Calculated properties

reaction IrF6* → IrF5* + F* on Si-terminated IrSi(011) (axes b < a < c) precovered with 7.6 CH3 per nm², lateral cell area: 1.57 nm² by harmonic transition-state theory on rev-vdW-DF2 (remark: this method missed its lab check on clean surfaces' barriers; the layer rearranges into a higher form than its reference, and a lower one may exist; any barrier to entering the layer is left out; may be too fast, as any rise to the separated fragments isn't counted) -> log10 of the reaction probability per collision from the gas (300 °C, if the layer doesn't block it) 0.0
splitting of adsorbed N2 into 2 adsorbed nitrogen atoms on the molybdenum (321) surface carrying 12.6 NH species per square nanometer, lateral cell area: 1.11 nm² by harmonic transition-state theory on rev-vdW-DF2 (remark: this method missed its lab check on clean surfaces' barriers; the barrier may be too high, as the path starts above the reactants' lowest state; the layer rearranges into a higher form than its reference, and a lower one may exist; any barrier to entering the layer is left out) -> log10 of the reaction probability per collision from the gas (300 °C, if the layer doesn't block it) -5.2
reaction SiH3CH3* → SiH2CH3* + H* on Si-terminated CoSi2(111) precovered with 2.7 Me-amd per nm², 1.49 nm² cell, Me-amd: N,N'-dimethylacetamidinate by harmonic transition-state theory on RPBE//rev-vdW-DF2 (remark: the layer has a lower arrangement that the search missed; counts from the reactant's rearranged layer; the top may be too high, as its layer is in a higher form than the reactant's) -> log10 of the reaction probability per collision from the gas (300 °C, if the layer doesn't block it) -19.9
reaction Ir(EtCp)(cod)* → Ir(cod)* + (EtCp)* on Ir(111) precovered with 5.6 CO per nm², 1.61 nm² cell, cod: 1,5-cyclooctadiene by harmonic transition-state theory on r2SCAN+rVV10//rev-vdW-DF2 (remark: the same calculation in rev-vdW-DF2 missed its lab check on clean surfaces' barriers; the barrier may be too high, as the path starts above the reactants' lowest state; any barrier to entering the layer is left out; DFT didn't follow the whole path; may be too fast, as any rise to the separated fragments isn't counted) -> log10 of the reaction probability per collision from the gas (300 °C, if the layer doesn't block it) -1.4
reaction Ru(C2H5)Cp(CO)2* → Ru(C2H5)Cp(CO)* + CO* on Ru(0001) precovered with 10.1 O per nm², lateral cell area: 1.59 nm² by harmonic transition-state theory on RPBE//rev-vdW-DF2 (remark: any barrier to entering the layer is left out; may be too fast, as any rise to the separated fragments isn't counted) -> log10 of the reaction probability per collision from the gas (300 °C, if the layer doesn't block it) -23.2
the reaction AlH2(EtCp)* → AlH(EtCp)* + H* on Al/Ru-terminated RuAl(110) by harmonic transition-state theory on RPBE//rev-vdW-DF2 -> log10 of the reaction probability per collision from the gas (300 °C) 0.0
SiHCl3* dissociation to SiHCl2* + Cl* on the (110) face of Si-terminated Mo3Si carrying 3.7 PF3 per nm², lateral cell area: 1.35 nm² by harmonic transition-state theory on RPBE//rev-vdW-DF2 (remark: a lower path, on which other bonds change too, may exist; any barrier to entering the layer is left out) -> log10 of the reaction probability per collision from the gas (300 °C, if the layer doesn't block it) -18.0
the reaction Cu(P(CH3)3)(acac)* → Cu(acac)* + P(CH3)3* on Al-terminated θ-CuAl2(001) precovered with 16.4 H per nm², 1.83 nm² cell, acac: acetylacetonate by harmonic transition-state theory on rev-vdW-DF2 (remark: this method missed its lab check on clean surfaces' barriers; the saddle has no imaginary mode on a rigid slab; the surface itself rearranges; the layer rearranges into a higher form than its reference, and a lower one may exist; may include a further rebuilding of the surface; may be too fast, as any rise to the separated fragments isn't counted) -> log10 of the reaction probability per collision from the gas (300 °C, if the layer doesn't block it) -0.1
conversion of surface-bound CH3CH2OH to surface-bound CH2CH2OH and one H adatom on Rh(111) with acac preadsorbed at an areal density of 1.9 nm⁻², 1.57 nm² cell, acac: acetylacetonate by harmonic transition-state theory on RPBE//rev-vdW-DF2 (remark: any barrier to entering the layer is left out) -> log10 of the reaction probability per collision from the gas (300 °C, if the layer doesn't block it) -16.0
the reaction SiH3N(CH3)2* → N(CH3)2* + SiH3* on Si-terminated tetragonal MoSi2(112) precovered with 2.4 (CH3)3CN per nm², 1.65 nm² cell by harmonic transition-state theory on RPBE//rev-vdW-DF2 (remark: DFT didn't follow the whole path; may be too fast, as any rise to the separated fragments isn't counted) -> log10 of the reaction probability per collision from the gas (300 °C, if the layer doesn't block it) -28.2
Si3H8* dissociation to SiH3SiHSiH3* + H* on the (10-12) face of Si-terminated TaSi2 carrying 3.9 N(CH3)2 per nm², lateral cell area: 1.53 nm² by harmonic transition-state theory on RPBE//rev-vdW-DF2 (remark: the saddle has no imaginary mode on a rigid slab; the layer rearranges into a higher form than its reference, and a lower one may exist; the saddle is mainly another motion than the bond's breaking) -> log10 of the reaction probability per collision from the gas (300 °C, if the layer doesn't block it) -27.1
WF6(a) → WF5(a) + F(a) on Si-terminated t-WSi2(112) predosed to a coverage of 6.4 Cl atoms/nm², lateral cell area: 1.24 nm² by harmonic transition-state theory on r2SCAN+rVV10//rev-vdW-DF2 (remark: the same calculation in rev-vdW-DF2 missed its lab check on clean surfaces' barriers; the layer has a lower arrangement that the search missed; the surface itself rearranges; may include a further rebuilding of the surface; may be too fast, as any rise to the separated fragments isn't counted) -> log10 of the reaction probability per collision from the gas (300 °C, if the layer doesn't block it) -4.8
elementary step *SiHCl3 → *SiHCl2 + *Cl on Si-terminated C54-TiSi2(111) in the presence of 4.4 preadsorbed CH3CH(CH3)O per nm², lateral cell area: 1.36 nm² by harmonic transition-state theory on rev-vdW-DF2 (remark: this method missed its lab check on clean surfaces' barriers; the layer has a lower arrangement that the search missed; the surface itself rearranges; counts from the reactant's rearranged layer; the search may have missed a lower arrangement of the layer; the barrier may be too low, as DFT didn't follow the whole path; a lower path may have been missed) -> log10 of the reaction probability per collision from the gas (300 °C, if the layer doesn't block it) -15.8
the reaction AlH(CH3)2* → Al(CH3)2* + H* on Al/Ni-terminated NiAl(110) precovered with 3.0 (EtCp) per nm², 1.64 nm² cell by harmonic transition-state theory on rev-vdW-DF2 (remark: this method missed its lab check on clean surfaces' barriers; the layer rearranges into a higher form than its reference, and a lower one may exist; any barrier to entering the layer is left out) -> log10 of the reaction probability per collision from the gas (300 °C, if the layer doesn't block it) 0.0
elementary step SiCl4(ads) → SiCl3(ads) + Cl(ads) on SiCl-precovered (3.8 nm⁻²) δ-Ni2Si(100) with Ni termination, indexed in the b < a < c setting, lateral cell area: 1.05 nm² by harmonic transition-state theory on rev-vdW-DF2 (remark: this method missed its lab check on clean surfaces' barriers; any barrier to entering the layer is left out; the saddle is mainly another motion than the bond's breaking) -> log10 of the reaction probability per collision from the gas (300 °C, if the layer doesn't block it) -0.3
HCl* → Cl* + H* bond scission on Si-terminated PtSi (011), axes labelled b < a < c, pre-covered with 10.1 F nm⁻², lateral cell area: 1.58 nm² by harmonic transition-state theory on optB88-vdW//rev-vdW-DF2 (remark: the same calculation in rev-vdW-DF2 missed its lab check on clean surfaces' barriers; the layer has a lower arrangement that the search missed; the barrier may be far too high, as the path may not begin at the reactant's lowest pose; the surface itself rearranges; counts from the reactant's rearranged layer; the top may be too high, as its layer is in a higher form than the reactant's; may include a further rebuilding of the surface; the saddle is mainly another motion than the bond's breaking) -> log10 of the reaction probability per collision from the gas (300 °C, if the layer doesn't block it) -5.9